Computed values

At the DFT (PBEsol) level, the band of the symmetric N-H stretch of NH2 bonded to Si (the higher in wavenumber of 2 such; one mode per cell) at the reacting site after the step N-H* + SiMe3(NMe2) → N-SiMe3* + HNMe2 on amorphous Si3N4 with surface NH2 (4.3 nm⁻²) and NH (4.3 nm⁻²) (slab model with a cell area of 1.2 nm²) (remark: such values missed their lab check in r2SCAN+rVV10; one small patch, and a learned potential made the glass; the product may have lower forms) shows a ν̃_harm of 3379 cm^-1.